Computed values

1. Sc8Ag4ZnCd3 in Fmm2: PET-OMat-S (machine-learned potential) average volume per atom 21 Å^3/atom
2. TiTaW4 in Cmmm: DFT (r2SCAN) average volume per atom 16 Å^3/atom
3. Ta2Se3 in P2_1/m: MACE-MPA-0 (machine-learned potential) average volume per atom 21 Å^3/atom
4. Ag2ZnSiS4 in C2: hybrid DFT (HSE06) average volume per atom 21 Å^3/atom